First-principles data

compound, system, method, remark, "q(E_F = E_VBM), 4H-SiC [e]", defect charge state with the Fermi level at the conduction band edge of 4H-SiC [e]
"C vacancy near the 4H-SiC/nitrided SiO2 interface, polar faces", "1.3 Å into the 4H-SiC from interface 1, the Si face, (0001), of 4H-SiC against nitrided SiO2, at a site bonded to 4 Si", r²SCAN, one site in one model; shallow levels aren't counted; the defect moves or rebonds away from this site, 2, -1